Simulation summary

At the r2SCAN with a full core hole level, an O atom (neighbours Ga at 1.85 Å (which has 4 O), Ga at 1.85 Å (4 O), In at 2.26 Å (5 O); 2.37 Å from the defect) at an O vacancy (charge +2; the missing O was bonded to 2 Ga and 1 Zn; nearest metals Ga at 2.1 Å, Ga at 2.7 Å, Zn at 2.7 Å, Ga at 3.4 Å and Zn at 3.9 Å) in a-InGaZnO4 cooled at a rate of 270 × 10¹² K/s (broadening of 1 eV, energy axis shifted so the ZnO peak matches experiment) (remark: such values missed their lab check; a learned potential made the glass) shows an onset of the O K-edge absorption (where the cross-section reaches 0.25 Mb) of 532.44 eV, a centroid of the O K-edge absorption (over 528 to 548 eV) of 538.57 eV, a peak energy of the O K-edge absorption (1st of 2 peaks) of 534.0 eV and a peak energy of the O K-edge absorption (2nd of 2 peaks) of 539.1 eV.